At the r²SCAN level, hexagonal Sn$_2$Pd$_6$As (P$\bar{6}$2m) shows an absorption of a small sphere in water (400 to 700 nm) of 18 μm²/μm³ and an absorption of a small sphere in water (700 to 1350 nm) of 4.3 μm²/μm³.
According to r²SCAN, TiAgAl (Cmcm) has an absorption of a small sphere in water (400 to 700 nm) of 14 μm²/μm³ and an absorption of a small sphere in water (700 to 1350 nm) of 4.9 μm²/μm³.
According to r²SCAN+rVV10, orthorhombic Rb$_5$Te$_2$I$_2$ (Cmce) has a volume of 45.0 Å³ per atom.
At the r²SCAN level, LaAu4Ge2 (P42/mnm) shows a states at the Fermi level of 0.39 per eV per atom.
At the r²SCAN+rVV10 shifted to the HSE06 gap level, hexagonal InS (P$\bar{6}$m2) shows a computed onset above band gap of 0.08 eV, an onset of direct absorption at 10 per μm of 3.42 eV, a direct absorption at 589 nm of 2.1 per μm and an efficiency of an ideal solar cell 0.5 μm thick by direct absorption of 24.9 %.
At the r²SCAN level, tetragonal Zn$_4$AuCa$_5$ (P4/mmm) shows a formation energy of -0.34 eV per atom.
At the r²SCAN level, monoclinic Dy$_2$(SO$_3$)$_2$(SO$_4$)·2H$_2$O (C2/c) shows a nearest neighbours (H–O) of 0.97 Å, a nearest neighbours (S–O) of 1.47 Å and a nearest neighbours (Dy–O) of 2.29 Å.
At the HSE06 level, Ca3Ce2PuN6 (C2/m) shows a computed least direct gap of 1.74 eV.
According to r²SCAN, Hf3PtAl3Si2 (P-62m) has a wavelength (dip in reflectance) of 440 nm and a reflectance (dip in reflectance) of 44 %.
At the r²SCAN level, tetragonal BiGaMg$_2$ (P4/mmm) shows a reflectance (450 nm) of 72 %, a reflectance (550 nm) of 65 %, a reflectance (633 nm) of 62 % and a reflectance (650 nm) of 64 %.
According to r²SCAN+rVV10, triclinic C$_6$H$_{10}$N$_4$O$_4$ (P$\bar{1}$) has a formation energy of -0.36 eV per atom.
At the r²SCAN+rVV10 level, monoclinic AsN$_2$Se$_2$ (C2/m) shows an interband ε2 (3 eV) of 11 and an interband ε2 (5 eV) of 10.
At the r²SCAN level, La2ScNi9 (R-3m) shows a nearest neighbours (Ni–Ni) of 2.38 Å, a nearest neighbours (Sc–Ni) of 2.82 Å and a nearest neighbours (La–Ni) of 2.85 Å.
At the r²SCAN+rVV10 level, SbAs2P (Pm) shows a reflectance (450 nm) of 53 %, a reflectance (550 nm) of 49 %, a reflectance (633 nm) of 50 % and a reflectance (650 nm) of 49 %.
At the r²SCAN level, orthorhombic Ir$_4$RuFe$_3$ (Pmma) shows a field gradient Vzz (Ru) of 2.50 ×10²¹ V/m², a field gradient's asymmetry (Ru) of 0.68, a quadrupole coupling size (Ru) of 27.8 MHz and a highest NQR line (Ru) of 7.77 MHz.
According to r²SCAN, BaSrPt2Sn4 (Amm2) has an elastic constant (C11) of 95.6 GPa, an elastic constant (C12) of 68.1 GPa, an elastic constant (C13) of 35.0 GPa, an elastic constant (C22) of 120 GPa, an elastic constant (C23) of 39.9 GPa and an elastic constant (C33) of 67.8 GPa.
At the r²SCAN level, MgNiRhGe (F-43m) shows a mean Bader basin volume (Mg) of 4.8 Å³, a mean Bader basin volume (Ni) of 13.9 Å³, a mean Bader basin volume (Rh) of 19.4 Å³ and a mean Bader basin volume (Ge) of 15.1 Å³.
At the r²SCAN level, triclinic ZnZr$_6$N (P$\bar{1}$) shows a field gradient Vzz (Zn) of 2.43 ×10²¹ V/m², a field gradient's asymmetry (Zn) of 0.24, a quadrupole coupling size (Zn) of 7.16 MHz, a highest NQR line (Zn) of 2.13 MHz, a field gradient Vzz (N) of 1.30 ×10²¹ V/m² and a field gradient's asymmetry (N) of 0.87.
At the r²SCAN level, BaLa2Cu6 (P6/mmm) shows a colour CIELAB (L*) of 76, a colour CIELAB (a*) of 12, a colour CIELAB (b*) of 2 and a colour CIELAB (C*) of 12.
At the r²SCAN level, tetragonal Ga$_4$Eu (I4/mmm) shows an electrons per atom (filled shells, Eu 5d) of 1.6, a band centre from the Fermi level (filled shells, Eu 5d) of -3.52 eV, an electrons per atom (filled shells, Eu 4f) of 6.9, a band centre from the Fermi level (filled shells, Eu 4f) of -0.51 eV, an electrons per atom (filled shells, Ga 4s) of 1.0 and a band centre from the Fermi level (filled shells, Ga 4s) of -6.89 eV.
According to r²SCAN, Cu3CoS4 (P-43m) has a volume of 18.4 Å³ per atom.
At the r²SCAN+rVV10 level, cubic YTlFr$_2$Br$_6$ (Fm$\bar{3}$m) shows an electrons per atom (filled shells, Tl 6s) of 1.9, a band centre from the valence band top (filled shells, Tl 6s) of -3.19 eV, an electrons per atom (filled shells, Tl 6p) of 0.9, an electrons per atom (filled shells, Y 4d) of 1.7, an electrons per atom (filled shells, Br 4p) of 5.5 and a band centre from the valence band top (filled shells, Br 4p) of -1.75 eV.
At the r²SCAN level, tetragonal Al$_2$Ru$_3$Nb (P4/mmm) (remark: metallic, and in good metals electrons carry most of the heat) shows a bulk over shear modulus of 1.92, a longitudinal sound speed of 6.67 km/s, a transverse sound speed of 3.70 km/s, a mean sound speed of 4.12 km/s, a Debye temperature of 506 K and a minimum lattice thermal conductivity of 1.3 W/(m K).
According to r²SCAN, tetragonal Zn$_2$Ni$_9$Ge (P4/mmm) has a unscreened plasma energy of free electrons of 3.91 eV, a least unscreened plasma energy over polarisations of 3.51 eV, a lowest plasmon of 16.45 eV, a plasmonic quality −ε1/ε2 at 633 nm of 0.55, a sunlight absorbed by an opaque piece of 32 % and a daylight through a 10 nm film of 21 %.